According to RPBE//r2SCAN+rVV10, the reaction SiH3CH3(g) + H* → SiH2CH3* + H2(g) (exchange with a surface group; the two bonds swap partners) at a surface Si atom on Si(001)-(2×1):H (cell area 2.36 nm²) (remark: not checked against measurements) has an adsorption energy before reaction (negative if bound) of 0.19 eV, a reaction energy (from the separated reactants to the separated products) of 0.15 eV, a reaction energy (from the separated reactants to the adsorbed products, before desorption) of 0.21 eV and a desorption energy of the gaseous product of -0.06 eV. According to r2SCAN+rVV10, the reaction O-SiH(NMe2)2* + H → O-SiH(NMe2)* + HNMe2 (ligand's removal by a hydrogen atom; following O-H* + SiH(NMe2)3 → O-SiH(NMe2)2* + HNMe2; the grafted Si is bonded to one O of the surface) on hydroxylated (101) surface of α-cristobalite SiO2, 4.9 OH nm⁻², all single silanols (1.63 nm² supercell) (remark: not checked against measurements) has an adsorption energy before reaction (negative if bound) of -0.13 eV and a reaction energy (from the separated reactants to the separated products) of 0.24 eV.